Within REBO (force field), a nanosheet of MoS$_2$ (uniaxial strain ε$_{xx}$ = -1%, x ∥ shortest lattice vector) is found to have an E(ε) − E(0) of 1.285 meV atom⁻¹ and a 2D uniaxial stress σ (positive in tension) of -1.425 N/m.
Within PBE, Tb3Fe2Pd2Pb4 (space group Immm) is found to have an atomic volume of 23.0 Å³/atom.
MgCuSe$_2$ (space group P$\bar{6}$m2, No. 187) (in the CuMgS$_2$ lattice) was studied in PBE+D3(BJ), where its calculated E$_g$ equals 0.00 eV.
Ge$_2$SbGaTe$_5$ (space group P3m1, No. 156) was studied in r2SCAN (remark: doubtful: the k-mesh, or the interpolation on it, may be too coarse), where its D(E) averaged from about 0.2 eV below to about 0.2 eV above E$_F$ equals 0.247 states/eV per atom.
V$_2$ZrSSe$_5$ (space group P3m1, No. 156) ((0001) biaxial strain, ε = -2.4%) was studied in LDA, where its calculated E$_g$ equals 0.00 eV.
Within PBE, AlScO$_3$ (space group R$\bar{3}$, No. 148) is found to have an electron effective mass of 2.55 m_e.
Within PBE+U, Eu$_2$Ba$_2$As$_2$O (space group Cmce, No. 64) is found to have an a of 7.085 Å, a b of 15.79 Å and a c of 7.746 Å.
ScInZn$_3$O$_6$ (space group R3m, No. 160) was studied in mBJ, where its reciprocal of the direction-averaged inverse hole effective mass equals 1.576 m_e.